Simulation summary

With HSE06 (partly with r²SCAN force constants) + T-matrix and Boltzmann transport, we obtain for Be on C's site in 4H-SiC [P63mc] (4H polytype, quasi-cubic (k) C site, charge -2, no free-carrier scattering, 1e20 defects/cm³, averaged over directions) (remark: the same calculation in r2SCAN missed its lab check on dopants that give free carriers; the defect's scattering is probably a little low; the change in the bonds probably reaches beyond the atoms calculated) a lattice thermal conductivity at 300 K with defect scattering from force-constant changes only of 286 W/m-K.